| formula | system | method | remark | shift on doping of the fourth-lowest level into which the valence band edge splits (minority spin) [eV] | spectral weight of the fourth-lowest level into which the valence band edge splits (minority spin) [%] |
|---|---|---|---|---|---|
| Mo-site-doped 2H-MoTe₂ (P63/mmc) with an atomic ratio Zr/(Mo + Zr) of 4.17% (5.4×10²⁰ cm⁻³) | bulk layered, fixed cell of the undoped crystal (r2SCAN+rVV10), periodic neutral dopants, C2v site, SOC excluded | TASK on r²SCAN+rVV10 geometries | not checked against measurements; another form is close in energy, and other methods may prefer it | 0.343 | 35 |